wurtzite AlN (space group P63mc), Li on Al's site next to Sc on Al's site, charge +1, spin 3/2, about Cs symmetry by PBEsol on HSE06 geometries => net spin on all the Al atoms 0.06 electrons, net spin on all the Li atoms 0.10 electrons, net spin on all the N atoms 2.83 electrons, net spin on all the Sc atoms 0.01 electrons
α-alumina, sodium substituting for aluminum (Na_Al), q = 0, S = 1, approximate C1 symmetry by DD-PBE0 on HSE06 geometries => net spin on all the Al atoms -0.03 electrons, net spin on all the Na atoms 0.03 electrons, net spin on all the O atoms 2.00 electrons